{"formula": "an O vacancy with added F near the interface of amorphous Al2O3 on amorphous SiO2", "case": "0.5 Å into the amorphous Al2O3 from interface 2", "xc": "r²SCAN", "remark": "one site in one model; a metastable level in HSE06; the same calculation in HSE06 missed its lab check", "E_t − E_v (+1/0), a-Al2O3 [eV]": 4.32, "E_t − E_v (0/-1), a-Al2O3 [eV]": 3.26}